Computed values

Task: estimate the LAK on r2SCAN geometries result for AlP (space group F-43m) doped with 7.6×10²⁰ cm⁻³ Ge occupying 3.12% of the Al sublattice (periodic charge-neutral doping, pristine r2SCAN lattice constants, SOC not included) (remark: not checked against measurements; dopant states pin the Fermi level, so the carrier count is an estimate).
Answer: mean energy of the majority-spin Ge s level in the conduction band (above the valence band edge) 2.46 eV, bottom of the majority-spin Ge s level in the conduction band (above the valence band edge) 2.26 eV, top of the majority-spin Ge s level in the conduction band (above the valence band edge) 2.55 eV, filling of the majority-spin Ge s level in the conduction band 71 % and share on Ge of the majority-spin Ge s level in the conduction band 29 %